DFT results

Task: estimate the rev-vdW-DF2 result for the reaction WF* → W* + F* on Si-terminated tetragonal WSi2(112).
Answer: W-F distance in the transition state (breaking bond) 2.10 Å, magnitude of the transition state's imaginary frequency (rigid slab) 164 cm-1, net Bader charge on the adsorbate in the transition state -0.51 e and zero-point correction to the forward barrier -0.02 eV